{"formula": "freestanding (001)-oriented Hf0.5Zr0.5O2 thin film 6 cation layers thick, cut from the ferroelectric orthorhombic Pca2_1 phase", "case": "polar axis c, Hf and Zr in alternate planes, 1×2 cell, with 2 × (OH⁻ added on the positive face and H⁺ added on the negative face), doped with 1 Y for Hf and 1 interstitial H per 53 Å² cell, dopants in the outermost cation layer at the polarization's positive face", "xc": "r²SCAN+rVV10", "remark": "not checked against measurements; includes a lasting rearrangement of the host", "solution energy for uptake of bixbyite Y2O3 and H2O and release of monoclinic HfO2 [eV per Y]": -1.312}
{"formula": "a free-standing (111) film of 6 cation layers cut from monoclinic (P21/c) ZrO2", "case": "bare, doped with 2 Y for Zr and 1 O vacancy per 49 Å² cell, dopants in the outermost cation layer", "xc": "LDA on r²SCAN+rVV10 geometries", "remark": "not checked against measurements", "doping reaction energy (reactant: bixbyite Y2O3, by-product: monoclinic ZrO2) [eV per Y]": -0.164, "vacuum-level offset of the doped film minus that of the undoped film (dopant-side face relative to the opposite face) [eV]": -0.27}